Calculated properties

RuTi$_6$Si$_2$ [P$\bar{6}$2m, no. 189] was studied in r²SCAN, where its titanium 3d occupation number per atom equals 2.9, its normalized first moment of the occupied Ti 3d projected density of states about E$_F$ equals -1.56 eV, its ruthenium 4d occupation number per atom equals 7.4, its normalized first moment of the occupied Ru 4d projected density of states about E$_F$ equals -2.94 eV, its silicon 3p occupation number per atom equals 3.2 and its normalized first moment of the occupied Si 3p projected density of states about E$_F$ equals -3.12 eV.